Crystal	Space group	Method	Remark	TO phonon at Γ [cm⁻¹]	experiment
rock-salt KF	-	rVV10	-	200	zone-centre TO phonon 190 cm⁻¹ (cubic)
B1 RbBr	-	r2SCAN+D3	-	93.5	zone-centre TO phonon 88 cm⁻¹ (infrared reflectivity oscillator fit)
orthorhombic YFeO3	Pnma, orthorhombic	PBEsol+U, on the crystal relaxed again in that, with a U of 3.5 eV on Fe	the highest polar mode's	538	-
cubic BAs	-	vdW-DF2	-	644	zone-centre TO phonon 695 cm⁻¹ (zinc blende, Raman scattering)
kyawthuite (BiSbO4)	C2/c, monoclinic	r2SCAN	the highest polar mode's	707	-
β-MnS	F-43m, cubic	revPBE	-	269	-
wurtzite ZnO	P6_3mc, hexagonal	r2SCAN+D4	the highest polar mode's	405	zone-centre TO phonon 380 cm⁻¹ (wurtzite, A1, bulk, Raman)
Ruddlesden-Popper Sr2TiO4	I4/mmm	revPBE	the highest polar mode's	499	-
MgO	Fm-3m	AM05	-	381	zone-centre TO phonon 12.23 THz (rocksalt, 8 K)
monoclinic Ga2S3	Cc	RPBE	the highest polar mode's	377	Ga2S3 (γ, F-43m): zone-centre TO phonon 9.45 THz, or 315 cm⁻¹ (298 K, infrared reflectivity)
zinc-blende InP	-	vdW-DF2	-	263	zone-centre TO phonon 304 cm⁻¹ (300 K, Raman)
rock-salt MnO	-	rVV10	the mean of the levels into which its lower symmetry splits it	142	zone-centre TO phonon 268 cm⁻¹ (298 K, infrared absorption)
rock-salt RbI	Fm-3m, cubic	LDA	-	85.4	zone-centre TO phonon 74.75 cm⁻¹ (300 K)
zinc-blende CuBr	-	AM05	-	135	zone-centre TO phonon 127 cm⁻¹
zinc-blende SiC	-	MS2	-	811	zone-centre TO phonon 795 cm⁻¹ (zincblende, Raman)
CsCl-type CsBr	Pm-3m	revTPSS	-	64.3	zone-centre TO phonon 73.26 cm⁻¹ (300 K)
zinc-blende BN	-	r2SCAN+D4	-	1051	zone-centre TO phonon 1055 cm⁻¹ (cubic, polycrystal, Raman scattering)
NaCl-type NaI	-	LAK	-	107	zone-centre TO phonon 117 cm⁻¹ (infrared reflectivity oscillator fit)
La2Hf2O7 pyrochlore	-	r2SCAN	the highest polar mode's	502	-
MgAl2O4 spinel	Fd-3m, cubic	PBEsol	the highest polar mode's	660	-
zinc-blende BP	F-43m, cubic	r2SCAN-L	-	802	zone-centre TO phonon 799 cm⁻¹ (zincblende, 298 K, Raman scattering)
olivine LiNiPO4	-	PBE0	the highest polar mode's	1160	-
trigonal Cs2HfF6	P-3m1, trigonal	r2SCAN	the highest polar mode's	469	-
monoclinic CuO	C2/c	r2SCAN	the highest polar mode's	533	-
NaCl-type LiH	-	r2SCAN0	-	614	zone-centre TO phonon 590 cm⁻¹ (6Li isotope, infrared reflectivity)
powellite (CaMoO4)	-	HSE06	the highest polar mode's	815	-
orthorhombic Ag2WO4	Pnn2, orthorhombic	revPBE	the highest polar mode's	847	-
CoTiO3	R-3	r2SCAN+rVV10	the highest polar mode's	674	-
rock-salt SrS	Fm-3m	PBE	-	172	zone-centre TO phonon 185 cm⁻¹
type-a KCuF3	-	RPBE	the highest polar mode's	463	-
perovskite YTiO3	-	HSEsol	the highest polar mode's	568	-
cubic double perovskite Ba2MgWO6	-	PBE0	the highest polar mode's	596	-